r2SCAN+rVV10 run on clean Cu₂O(111) surface, etch step HCl(g) → Cl (on 1 Cu) + H (on 1 O) (HCl splitting its H-Cl bond, starting over Cu and O), 1.24 nm² cell (remark: not checked against measurements; no saddle was found; the surface is metastable, as it has a lower form) finished: activation energy E_a referenced to the path's starting point = 0.00 eV